DFT results

KLaO6Sn2 (space group Amm2) / DFT-PBEsol (remark: doubtful) / orientationally averaged effective hole mass (harmonic average) 1.803 m_e
STeZn2 (space group P3m1) / DFT-PBEsol (remark: doubtful: the gap is so narrow that the bands may be inverted) / orientationally averaged effective hole mass (harmonic average) 0.213 m_e
AsIn6O8P (space group P23) / DFT-PBEsol (remark: doubtful: the gap is so narrow that the bands may be inverted) / orientationally averaged effective hole mass (harmonic average) 0.208 m_e
InMn2NaTe4 (space group I-42m) / DFT-PBE / orientationally averaged effective hole mass (harmonic average) 1.388 m_e / maximum site-projected spin moment 4.127 μ_B
RuFe3C4 (space group R3) / DFT-PBE (remark: doubtful: the gap is so narrow that the bands may be inverted) / orientationally averaged effective hole mass (harmonic average) 1.525 m_e
Na3OI (space group Pm-3m) / DFT (r2SCAN) / orientationally averaged effective hole mass (harmonic average) 1.526 m_e
Cd5STe4 (space group R3m) / DFT-PBE (remark: doubtful: the gap is so narrow that the bands may be inverted) / orientationally averaged effective hole mass (harmonic average) 0.123 m_e
Mo4S5Se3 (space group Cm), biaxial ε∥ = -3.6%, (100) plane / GFN1-xTB (tight binding) (remark: doubtful: it relaxed to a cell whose proportions differ from the given one's by over 8%) / orientationally averaged effective hole mass (harmonic average) 1.320 m_e / E_strained − E_unstrained 27.76 meV/atom / half-trace of the in-plane stress tensor (compression negative) -7.035 GPa